* amorphous SiO2, one H2O molecule, at one cell's bottleneck, centred 2.48 Å from the nearest atom of the undisturbed glass, closest contact H to O 1.86 Å: r2SCAN+rVV10 (remark: a learned potential made the glass; the gas only turns or shifts at the saddle; the barrier is only a lower bound for its path; one of the path's saddles is unconfirmed, so the barrier may be too low; the top is approximate, as no saddle converged) hopping distance for the barrier crossing 0.4 Å, maximum net displacement of a glass atom in the jump over the barrier 0.1 Å
* gas-phase dissociative ionization e⁻ + Mg(NEtMe)(OH) → Mg(OH) + NEtMe⁺ (rearranged) + 2 e⁻: ωB97M-V//ωB97X-D3(BJ) (remark: not checked against measurements) thermochemical onset at 0 K 8.15 eV
* amorphous InGaZnO4 of low density (4.75 g/cm³), Zn atom (bonded to 4 O at 1.88 to 2.13 Å), defect-free, quenched sample 3: HSE06 on r2SCAN geometries (remark: such values missed their lab check; a learned potential made the glass) ⁶⁷Zn NMR quadrupolar coupling parameter C_Q -34.2 MHz
* adsorbate-free Al (111) facet, O atom (in Cl2MoO; bonded to Mo, and to Al of the surface) of the adsorbed product of the step MoO2Cl2 → MoOCl2* + O*, 0.91 nm⁻² coverage: r2SCAN+rVV10 (remark: the product may have lower forms) O-Mo bond distance 1.84 Å, O(adsorbate)-Al(surface) bond distance 1.79 Å, height above the topmost non-hydrogen atom of the adsorbate-free surface 2.4 Å
* adsorbed CCHCHCHC on Cu(111): rev-vdW-DF2 total net Bader charge summed over the adsorbate atoms -0.89 e, Δφ on adsorption at 0.9 nm² per adsorbate -0.57 eV, maximum harmonic vibrational wavenumber of the adsorbate 3088 cm^-1
* Ni/InSe monolayer with one upper-face Se monovacancy (one Ni atom, no substrate): HSE06+rVV10 on r2SCAN+rVV10 geometries (remark: the same calculation in r2SCAN+rVV10 missed its lab check) E_b at the lowest-energy site, relative to the free atom (positive = bound) 4.10 eV, saddle-point energy for passing through, measured from the free-atom limit -1.87 eV
* gas-phase reaction CH3C(O)CHCCH2 → CH2CCHCO + CH3: a collision-limit estimate on ωB97M(2)//PBE0-D3(BJ) with Lindemann falloff (remark: not checked against measurements) log k upper limit (base 10, k in s⁻¹) at 300 °C and 100 Pa N2 -14.2
* reaction IrCp(CO)2(g) + 1/6 (CH3)3CNH2(g) → Ir(s) + CpH(g) + 1/6 CH3CCH(g) + 1/6 HCN(g) + 2 CO(g): r2SCAN+rVV10//rev-vdW-DF2 (remark: this method missed its lab check, putting depositions too far uphill) ΔE_rxn (electronic) 2.28 eV, Gibbs free energy change at 200 °C for gaseous reactants and products each at 1 bar 0.57 eV, Gibbs free energy change at 300 °C for gaseous reactants and products each at 1 bar 0.25 eV, Gibbs free energy change at 400 °C for gaseous reactants and products each at 1 bar -0.06 eV